First-principles data

According to RPBE//rev-vdW-DF2, the reaction Ir(Me-amd)(CO)2* → Ir(CO)2* + Me-amd* on Ir(111) precovered with 23.0 B per nm² (1.61 nm² cell, Me-amd: N,N'-dimethylacetamidinate) (remark: the layer has a lower arrangement that the search missed; the barrier may be far too high, as the path may not begin at the reactant's lowest pose; the search may have missed a lower arrangement of the layer; DFT didn't follow the whole path) has a transition-state energy relative to the adsorbed reactant of 1.27 eV and a TS energy vs. gas-phase reactant of -0.05 eV. According to RPBE molecular dynamics, one impact of a neutral 5 eV H atom on restructured bare β-Si$_{3}$N$_{4}$(0001) surface (perpendicular impact aimed 0.1 Å from the highest Si atom, trajectory 0.10 Å from an Si lying 0.6 Å below the top and 1.66 Å from an N at the top, slab temperature 0 K) (remark: not checked against measurements; one trajectory, not a mean) has a reflected H kinetic energy of 4.50 eV and a percentage of initial kinetic energy retained by the reflected hydrogen of 90.1 %. At the LC-ωPBE-D3(BJ)/SMD//B3LYP-D4 level, HF$_{2}$⁻ attack on a GaCl$_{2}$(H$_{2}$O)-OGa(OH)$_{2}$(H$_{2}$O) cluster representing Ga$_{2}$O$_{3}$ with Ga–O bond rupture in aqueous medium (3 additional explicit water molecules, 1 M etchant, pathway in which the metal first binds the incoming group) (remark: this method missed its lab check; includes the metal's uptake of water; the metal may hold too few waters; forms with a further bridge, which can be much lower, were left out) shows a ΔG$_{PC}$ relative to isolated reactants (T = 25 °C) of -7.6 kJ mol⁻¹. At the r2SCAN meta-GGA level, an O atom (bonded to 2 In and 2 Ga; 2.79 Å from the defect) at interstitial H (charge -1; as a hydroxyl; nearest metals In at 2.6 Å, In at 2.6 Å, Zn at 2.8 Å, In at 2.9 Å and Zn at 3.1 Å) in amorphous phase of In-Ga-Zn-O with 2:1:2 cation stoichiometry (remark: such values missed their lab check; a learned potential made the glass; it may ionize in a larger cell; metals trap two of the electrons, and in HSE06 such forms are almost never as stable as charge +1) shows a C_Q (e²qQ/h) of ¹⁷O of 3.88 MHz and an EFG asymmetry parameter η of 0.36. At the transition-state theory with Eckart tunneling on PW6B95-D3(BJ)//ωB97X-D3(BJ) level, the gas-phase oxidative addition RhCp + HF → RhHCpF (remark: the same calculation in ωB97M-V missed its lab check on rates; needs a change of spin, so may be far slower; may be far slower at low pressure) shows a log10 of the singlet-channel high-pressure limiting rate coefficient in cm³ molecule⁻¹ s⁻¹ at 100 °C of -16.7, a log10 of the singlet-channel high-pressure limiting rate coefficient in cm³ molecule⁻¹ s⁻¹ at 200 °C of -15.8, a log10 of the singlet-channel high-pressure limiting rate coefficient in cm³ molecule⁻¹ s⁻¹ at 300 °C of -15.3 and a log10 of the singlet-channel high-pressure limiting rate coefficient in cm³ molecule⁻¹ s⁻¹ at 400 °C of -14.8. According to HSE06-D3(BJ)//r²SCAN+rVV10, the reaction Si-H* + WF6 → Si-WF5* + HF (ligand exchange on a hydrogen-ended surface) on 4H-SiC(0001), with one H on each top Si atom (0.98 nm² cell) (remark: on the hexagonally stacked one of this polytype's two terraces) has an energy of the slab's lowest unoccupied state relative to the vacuum level after reaction and removal of any gas-phase product of -4.62 eV. At the LAK on r²SCAN geometries level, an O atom (bonded to 2 Ga and 1 Zn; 3.68 Å from the defect) at interstitial H (charge +1; as a hydroxyl; nearest metals Zn at 2.4 Å, Zn at 2.4 Å, Zn at 2.5 Å, In at 2.8 Å and Ga at 2.8 Å) in amorphous phase of In-Ga-Zn-O with 1:3:6 cation stoichiometry (remark: such values missed their lab check; a learned potential made the glass; includes a lasting rearrangement of the glass) shows a C_Q (e²qQ/h) of ¹⁷O of 4.23 MHz. At the rev-vdW-DF2 level, the dissociation of adsorbed Si$_{3}$H$_{8}$ into adsorbed SiH$_{3}$SiHSiH$_{3}$ and H on the Br-covered, Si-terminated Mo$_{3}$Si(110) surface (7.4 Br nm⁻²) (slab area 1.35 × 10⁻¹⁴ cm² per cell) (remark: not checked against measurements; it may split as it lands; the layer rearranges into a higher form than its reference, and a lower one may exist) shows a Δ$_{r}$E for separately adsorbed species of 0.66 eV.